Simulation summary

PBE predicts that neutral In on the Ga site (site 2 of 2) in triclinic InGaAlAs3 in #1 (24-atom host supercell) has a mean outward shift of the defect site's first shell of neighbours of 0.109 Å and a largest shift of a host atom of 0.127 Å.

PBE predicts that neutral Mg on the Be site (site 3 of 3) in monoclinic MgBe3O4 in #8 (32-atom host supercell) has a mean outward shift of the defect site's first shell of neighbours of 0.181 Å and a largest shift of a host atom of 0.217 Å.